| crystal | symmetry | system | method | result |
|---|---|---|---|---|
| orthorhombic Ca5Pd2Ge | Fmmm | Ni incorporated on the Pd sublattice, 1 in 8 | HSE06 hybrid DFT | energy of substitution 1.6 eV |
| monoclinic PbTi3O7 | P21/m | - | evGW0@PBEsol | median ħω of optical transitions 8.810 eV |